Computed values

[r2SCAN+rVV10] bare m-WO3(001) surface, etch step SF4(g) → F (on 1 W) + SF3 (on 1 O) (SF4 breaking its S-F bond), 1.08 nm² supercell: q_Bader(W, reacting atom) at the TS = 3.21 e, q_Bader(O, reacting atom) at the TS = -0.91 e, q_Bader(S, reacting atom) at the TS = 2.48 e, q_Bader(F, reacting atom) at the TS = -0.67 e